Calculated properties

compound	space group	case	theory	remark	result	measured
La<sub>3</sub>MgTa<sub>5</sub>O<sub>18</sub>	P321	-	DFT-PBEsol	-	volume 13.3 Å³/atom	-
PbB<sub>2</sub>O<sub>4</sub>	R-3	-	DFT-r2SCAN	-	formation energy -2.23 eV/atom	PbB2O4 (phase not stated): formation enthalpy -1550 kJ/mol
Ba<sub>2</sub>Ni<sub>3</sub>P<sub>3</sub>H	P4/mmm	-	DFT-r2SCAN	-	magnetic moment 0.00 μB/atom	-
SeO2	P42/mbc	start: r²SCAN	GW (G0W0 from r²SCAN)	-	calculated band gap 5.81 eV	-
Zn(SeCN)2	I-4	-	DFT-r2SCAN	-	volume 21.9 Å³/atom	-
zincite (ZnO)	-	carriers: electrons	a model fitted to full electron-phonon transport (PBEsol, on bands fitted to HSE06's)	-	best power factor with electrons, as a mean over directions, by a model fitted to full matrix elements 5.3 μW/(cm K²)	-
YBi<sub>2</sub>O<sub>4</sub>Cl	P4/mmm	-	optB86b-vdW	-	density 7.55 g/cm³; energy above competing phases -67 meV/atom	-
Li₂UCl₆	P3̄1m	-	DFT-r2SCAN	the magnetic order is undecided	largest atomic moment 1.87 μB; magnetisation 0.11 T; lead of parallel spins over the best other order 0.0 meV per magnetic atom	-